## Gd3NCl6 (P-1)
r2SCAN shifted to the HSE06 gap results
E_onset (direct absorption, α = 1/μm): 5.03 eV
computed excess of the optical onset over the energy gap: 0.10 eV
E_onset (direct absorption, α = 10/μm): 5.18 eV
direct optical absorption coefficient α at λ = 589 nm: 0.00 per μm
theoretical maximum power conversion efficiency of a 0.5 μm thick solar cell from direct absorption: 0.0 %

## Ca3MgSe4 (P4/mmm)
r2SCAN+rVV10 shifted to the HSE06 gap results
E_onset (direct absorption, α = 1/μm): 3.50 eV
computed excess of the optical onset over the energy gap: 0.55 eV
E_onset (direct absorption, α = 10/μm): 4.13 eV
direct optical absorption coefficient α at λ = 589 nm: 0.00 per μm
theoretical maximum power conversion efficiency of a 0.5 μm thick solar cell from direct absorption: 1.2 %

## LiAgInF5 (C2/c)
r2SCAN shifted to the HSE06 gap results
E_onset (direct absorption, α = 1/μm): 5.21 eV
computed excess of the optical onset over the energy gap: 1.11 eV
E_onset (direct absorption, α = 10/μm): 7.35 eV
direct optical absorption coefficient α at λ = 589 nm: 0.00 per μm
theoretical maximum power conversion efficiency of a 0.5 μm thick solar cell from direct absorption: 0.0 %

## Sr2Co(BO3)2 (C2/m)
r2SCAN+U shifted to the HSE06 gap results
E_onset (direct absorption, α = 1/μm): 5.11 eV
computed excess of the optical onset over the energy gap: 0.44 eV
E_onset (direct absorption, α = 10/μm): 6.25 eV
direct optical absorption coefficient α at λ = 589 nm: 0.00 per μm
theoretical maximum power conversion efficiency of a 0.5 μm thick solar cell from direct absorption: 0.0 %